Computed values

YTiZr6 [P-6m2, hexagonal] by SCAN+rVV10 (remark: doubtful: it includes the strain energy of another functional's geometry) => enthalpy of formation 0.08 eV per atom
UNi2B2C [I4/mmm, tetragonal] by PBEsol => enthalpy of formation -0.40 eV per atom